Calculated properties

compound & symmetry & case & method & remark & result \\
\hline
GaN(0001), with three Cl for every four top Ga atoms & - & etch step *GaCl + *N + HF(g) + H2O(g) → *GaCl-F + *N-H + H2O(g), where F is shared with Ga and Ga (HF splitting its H-F bond over GaCl and N, with H2O as the proton's relay), at a site where one N atom starts bonded to Ga at 1.93, Ga at 1.94, Ga at 1.95, Ga at 1.98 Å, 1.05 nm² cell & HSE06-D3(BJ)//r²SCAN+rVV10 & not checked against measurements; other bonds change too; the polar slab has an unscreened field; the product isn't quite the equation's & reaction energy (from the separated reactants to the separated products) 0.71 eV; reaction energy (from the separated reactants to the adsorbed products, before desorption) -0.21 eV; desorption energy of the gaseous product 0.92 eV \\
pristine (1̄11) facet of m-HfO₂ & - & surface Hf atom (bonded to H and 6 O; 0.9 Å below the adsorbate-free surface's top heavy atom) beside intact adsorbed SiH(NMe2)3, adsorbed at a surface density of 0.76 × 10¹⁴ per cm² & PBEsol ΔSCF on r²SCAN+rVV10 geometries & its lab check passed, but had no case like this; its calibration, in a metal, may not carry over; less sure for a transition metal in a compound & core-level Hf 4f7/2 binding energy (from the vacuum level of the adsorbate-free surface, calibrated to one measured line) 20.92 eV \\
θ-CuAl₂(101), Al/Cu-terminated, covered by an atomic Cl adlayer & - & supercell area of 1.41 nm² & rev-vdW-DF2 & the surface itself rearranges & work function (7.1 per nm²) 5.25 eV; mean Bader charge per adsorbate (7.1 per nm²) -0.76 e; work function (8.5 per nm²) 5.47 eV; mean Bader charge per adsorbate (8.5 per nm²) -0.75 e; work function (9.9 per nm²) 5.25 eV; mean Bader charge per adsorbate (9.9 per nm²) -0.76 e \\
bare (101̄0) facet of AlN & - & band of the symmetric N-C stretch of CH3 bonded to N (the higher in wavenumber of 2 such; 3 modes per cell) at the reacting site after the step Hf(NMe2)4 → Hf(NMe2)3* + NMe2*, 0.9 nm² surface cell & HSE06-D3(BJ) & the product may have lower forms & mean length of the stretching bonds 1.449 Å \\
H₃PO₄-mediated In–O bond scission in the In₂O₃ model cluster InCl₂(H₂O)-OIn(OH)₂(H₂O) in water & - & 3 additional explicit water molecules, 1 M etchant, pathway in which the metal first binds the incoming group & r²SCAN-D4/SMD//B3LYP-D4 & this method missed its lab check; the change with temperature is unreliable; the metal has fewer neighbors than in many solids, so may react far more easily than its film; the metal may hold too few waters; ωB97M-V's barriers on metals are below measured ones; forms with a further bridge, which can be much lower, were left out & log10 of the Eyring rate per bond in s⁻¹ (80 °C, 1 mol/L of etchant) 8.0; log10 of the Eyring rate per bond in s⁻¹ (160 °C, 1 mol/L of etchant) 8.8 \\
γ-InSe:N (R3m) with 3.12% of Se replaced by N (5.3 × 10^20 cm^-3) & - & layered bulk, ordered neutral dopant array, 3m site with 3 nearest In in its layer's upper half along z, undoped-host r2SCAN+rVV10 cell, no SOC & TASK on r²SCAN+rVV10 geometries & not checked against measurements; another form is close in energy, and other methods may prefer it; its carriers are neither clearly free nor bound; the valence band edge is ill-defined & calculated mean energy of the minority-spin N p level in the gap (above the valence band edge) 0.11 eV; calculated bottom of the minority-spin N p level in the gap (above the valence band edge) 0.01 eV; calculated top of the minority-spin N p level in the gap (above the valence band edge) 0.24 eV; filling of the minority-spin N p level in the gap 3.0 %; share on N of the minority-spin N p level in the gap 37 % \\
silanol-terminated SiO₂ (α-cristobalite, (101) face) with 4.9 single ≡Si–OH sites per nm² & - & surface O atom (bonded to Si, and to Sr of the adsorbate; 0.3 Å below the adsorbate-free surface's top heavy atom) beside reacted Sr(C5Me5)2 (split into C10H15Sr (on O) and C10H16 (with H from the slab, with no bond to the surface)), adsorbed at a surface density of 0.61 × 10¹⁴ per cm² & r²SCAN on r²SCAN+rVV10 geometries & other products may be lower & Bader charge of O (ground state) -1.58 e; Bader charge of O (with the core hole, counting its charge) -0.87 e \\
gas-phase ligand-exchange reaction TaHCl₄ + AlH₃ → TaH₂Cl₃ + AlH₂Cl & - & - & collision-limit rate theory on r²SCAN-D4//ωB97X-D3(BJ) & not checked against measurements; no saddle was found, and the real rate may be far lower; one step's saddle wasn't found in DFT; the pair may be trapped as a complex & log10 of an upper bound on the rate constant in cm³ molecule⁻¹ s⁻¹ (100 °C, high-pressure limit) -9.4; log10 of an upper bound on the rate constant in cm³ molecule⁻¹ s⁻¹ (200 °C, high-pressure limit) -9.3; log10 of an upper bound on the rate constant in cm³ molecule⁻¹ s⁻¹ (300 °C, high-pressure limit) -9.3; log10 of an upper bound on the rate constant in cm³ molecule⁻¹ s⁻¹ (400 °C, high-pressure limit) -9.3 \\
atomic C on the N-terminated ε-TaN(10-11) surface & - & lowest-energy site at a coverage of 1.2 C/nm² & rev-vdW-DF2 & - & vibrational frequency of C in the fixed host (lowest of three modes) 369 cm⁻¹; vibrational frequency of C in the fixed host (middle of three modes) 475 cm⁻¹; vibrational frequency of C in the fixed host (highest of three modes) 593 cm⁻¹ \\
InMe3 adsorbed on fluorinated α-Al2O3(0001), with 5.1 terminal F and 5.1 bridging F per nm² & - & molecularly adsorbed at 0.73 per nm² & r²SCAN+rVV10 & partly dissociated, with a bond stretched by over 18%; at best metastable, as a reacted form is lower in r2SCAN+rVV10; a bond of the surface opens & shortest bond from adsorbate In to surface F 2.36 Å; shortest bond from adsorbate C to surface Al 2.02 Å; largest change in In-C bond length on adsorption 0.485 Å \\
reaction Ir(EtCp)(chd)* → Ir(chd)* + (EtCp)* on Ir(111) precovered with 7.4 O per nm² & - & 1.61 nm² cell, chd: 1,3-cyclohexadiene & harmonic transition-state theory on optB88-vdW//rev-vdW-DF2 & the same calculation in rev-vdW-DF2 missed its lab check on clean surfaces' barriers; any barrier to entering the layer is left out; only an estimate, as no saddle converged; may be too fast, as any rise to the separated fragments isn't counted & log10 of the reaction probability per collision from the gas (300 °C, if the layer doesn't block it) -0.4 \\
AlNi₃ & #221 & iodine trapped by the nickel vacancy & r²SCAN & not checked against measurements; run without spin, though r2SCAN would give the crystal moments; the lowest interstitial has a host atom off its site, which may take a high barrier to reach; in the undisturbed crystal it would dissolve less, bind to vacancies much more strongly and perhaps move faster; the small cell strains the interstitial, raising its energy & log10 of the vacancies per host atom needed to trap half of the I (100 °C) -68.8; log10 of the vacancies per host atom needed to trap half of the I (400 °C) -37.8; log10 of the vacancies per host atom needed to trap half of the I (800 °C) -23.4 \\
amorphous In-Zn oxide (In:Zn = 5:1) & - & In atom (bonded to 6 O at 2.05 to 2.34 Å), defect-free, quenched sample 5 & LAK on r²SCAN geometries & such values missed their lab check, which had only other elements; a learned potential made the glass & quadrupole coupling C_Q of ¹¹⁵In 268 MHz \\
In-Ga-Zn oxide (amorphous, 3:2:1 metal atomic ratio) & - & O atom (bonded to 2 In and 1 Ga; 3.06 Å from the defect) at an O vacancy (charge 0; the missing O was bonded to 3 In and 1 Ga; nearest metals Ga at 1.6 Å, In at 2.0 Å, In at 2.6 Å, In at 2.6 Å and In at 3.6 Å) & LAK on r²SCAN geometries & such values missed their lab check; a learned potential made the glass & quadrupole coupling C_Q of ¹⁷O 5.71 MHz \\
Mg/Mo co-substituted Pca2₁ HfO₂ (Mg on 3.12% of cation sites, Mo on 3.12% of cation sites) & - & stress-free, Hf₃₀MgMoO₆₄ SQS supercell, one configuration & r²SCAN+rVV10 & - & volume per cation site 32.98 Å³; mean polar displacement of the anions from their fluorite sites 0.282 Å \\
gaseous WOCl4(thf) & - & name: tetrachlorooxo(tetrahydrofuran)tungsten & ωB97M-V//ωB97X-D3(BJ) & not checked against measurements; an electronic state is unsure & vertical ionization energy 10.61 eV \\